CrO(PO4) [Pnma, No. 62] was studied in HSE06+D3, where its net magnetic moment μ equals 0.00 μB per atom.
SmMn7O12 [Im-3, No. 204] was studied in DFT (r2SCAN) (remark: 4f moments left out), where its net magnetic moment μ equals 1.40 μB per atom.
Within DFT (r2SCAN), PrCo4As12 [Im-3, No. 204] (remark: 4f moments left out) is found to have a net magnetic moment μ of 0.17 μB per atom.
Within DFT (r2SCAN), Ti2Ta2NbC5 [R3m, No. 160] is found to have a net magnetic moment μ of 0.00 μB per atom.
Within DFT (r2SCAN), LaNb4O6 [P4/mmm, No. 123] is found to have a net magnetic moment μ of 0.00 μB per atom.
Within r2SCAN+rVV10, Hg3Se2Cl2 [I213] is found to have a net magnetic moment μ of 0.00 μB per atom.
Within r2SCAN+rVV10, Fe3CoGa [R-3m, No. 166] is found to have a net magnetic moment μ of 1.83 μB per atom.
Within r2SCAN0, LaMoO4 [C2/c] is found to have a net magnetic moment μ of 0.00 μB per atom.
Sr3B2N4 [Pm-3m] was studied in DFT (r2SCAN), where its net magnetic moment μ equals 0.00 μB per atom.
HfTi2C3 [P-3m1, No. 164] was studied in DFT (r2SCAN), where its net magnetic moment μ equals 0.00 μB per atom.
Within DFT (r2SCAN), Hg2Cd3SeS4 [I-4m2, No. 119] is found to have a net magnetic moment μ of 0.00 μB per atom.
Within DFT (r2SCAN), Co2AlO4 [Imma, No. 74] is found to have a net magnetic moment μ of 0.00 μB per atom.
Within DFT (r2SCAN), Li8Fe4O11 [P1, No. 1] is found to have a net magnetic moment μ of 0.00 μB per atom.
Within r2SCAN+rVV10, Ga2AlPSe3 [Cm, No. 8] is found to have a net magnetic moment μ of 0.00 μB per atom.
Hf3WN4 [Pm-3m, No. 221] was studied in DFT (r2SCAN) (remark: the magnetic order is undecided), where its net magnetic moment μ equals 0.04 μB per atom.
Sc2IrO6 [P42/mnm, No. 136] was studied in DFT (r2SCAN), where its net magnetic moment μ equals 0.00 μB per atom.
potassium sodalite (K4Al3Si3O12Cl) was studied in DFT (r2SCAN), where its net magnetic moment μ equals 0.00 μB per atom.
Within DFT (PBEsol), MnCo [P4/mmm] is found to have a net magnetic moment μ of 0.00 μB per atom.
Pd3S8 [R-3, No. 148] was studied in DFT (r2SCAN), where its net magnetic moment μ equals 0.00 μB per atom.
Within DFT (r2SCAN), CuZn2GaTe4 [I-4, No. 82] is found to have a net magnetic moment μ of 0.00 μB per atom.
Ag2AlBSe4 [I-4, No. 82] was studied in DFT (r2SCAN), where its net magnetic moment μ equals 0.00 μB per atom.
Dy3Co2Si3 [Cmcm, No. 63] was studied in DFT (r2SCAN) (remark: 4f moments left out), where its net magnetic moment μ equals 0.00 μB per atom.
Within r2SCAN+rVV10, Cs2PdAs2 [Cmcm, No. 63] (remark: the magnetic order is undecided) is found to have a net magnetic moment μ of 0.16 μB per atom.
Within DFT (r2SCAN), ZnAlAsSe [Pmm2] is found to have a net magnetic moment μ of 0.00 μB per atom.